Calculated properties

With PET-OMat-S (machine-learned potential), we obtain for ZnBeSe$_2$ (space group Cm) (+1.6% uniaxial strain along [010]) an average volume per atom of 20.5 Å³ per atom.